{"compound": "Co5 Ru1", "space_group": "Cmmm", "method": "r2SCAN", "mean atomic volume [Å3/atom]": 12}
{"compound": "Al3 Co4 W1", "space_group": "I4/mmm", "method": "PET-OMat-S (machine-learned potential)", "mean atomic volume [Å3/atom]": 12}
{"compound": "Fe1 Mn1 Sn1 V1", "space_group": "F-43m", "method": "r2SCAN", "mean atomic volume [Å3/atom]": 13}
{"compound": "Li3 Mg1 Pd18 W2", "space_group": "I4mm", "method": "PBEsol", "mean atomic volume [Å3/atom]": 14}
{"compound": "Bi2 Cu1 Lu1", "space_group": "P4/nmm", "method": "SevenNet-0 (machine-learned potential)", "mean atomic volume [Å3/atom]": 24}
{"compound": "Bi1 Se6 Sr2 Ti1", "space_group": "R-3", "method": "PET-OMat-S (machine-learned potential)", "mean atomic volume [Å3/atom]": 29}
{"compound": "IrCoNi2Al4", "space_group": "Cm", "method": "r2SCAN", "mean atomic volume [Å3/atom]": 12}
{"compound": "Cu2Cd3Sn", "space_group": "Cmmm", "method": "HSE06", "mean atomic volume [Å3/atom]": 19}
{"compound": "Cu1 Fe1 Pd6", "space_group": "P4/mmm", "method": "r2SCAN", "mean atomic volume [Å3/atom]": 14}
{"compound": "As5 P3", "space_group": "P1", "system": "P1 configuration, 75% heteroatomic pairs", "method": "rVV10", "mean atomic volume [Å3/atom]": 23}
{"compound": "U3RuRh2Sn3", "space_group": "P-6", "system": "+1% biaxial strain in the (0001) plane", "method": "PBEsol", "mean atomic volume [Å3/atom]": 20}
{"compound": "Ce1 Cu1 Hf2 N4", "space_group": "Cmcm", "system": "(001) biaxial strain, ε = +1.6%", "method": "MACE-MPA-0 (machine-learned potential)", "mean atomic volume [Å3/atom]": 12}